First-principles data

| compound | system | theory | remark | result |
|---|---|---|---|---|
| In-Ga-O in the amorphous phase (In:Ga at. ratio 1:5) | hydroxyl's O at interstitial H (charge -1; with two electrons trapped on metals) | r2SCAN ΔSCF | a learned potential made the glass; some sites may ionize in a larger cell; some sites aren't minima in HSE06; most sites include a lasting rearrangement of the glass; most sites are probably less stable than at charge +1 | dispersion (1 s.d.) of oxygen 1s core-level shifts among 33 sites 0.49 eV |
| In-Zn-O in the amorphous phase (In:Zn at. ratio 2:1) | hydroxyl's O at interstitial H (charge +1) | LAK ΔSCF on r2SCAN geometries | a learned potential made the glass; some sites aren't minima in HSE06; some sites include a lasting rearrangement of the glass | dispersion (1 s.d.) of oxygen 1s core-level shifts among 32 sites 0.34 eV |